{"compound": "amorphous HfO2 (6.7 OH nm⁻²) with co-adsorbed WCl4 and Cl from WCl5 dissociation", "system": "reaction WCl4* + H2 → WHCl3* + HCl, slab cell with a surface area of 1.19 nm²", "method": "rev-vdW-DF2//r2SCAN+rVV10", "remark": "not checked against measurements; one patch of a glass that a learned potential made", "activation energy Ea referenced to the adsorbed state [eV]": 1.19, "ETS relative to the separated reactants [eV]": 1.17, "reaction energy to the adsorbed products, relative to the separated reactants [eV]": 0.92, "ΔE, separated reactants → separated products [eV]": 1.32, "product desorption energy [eV]": 0.40}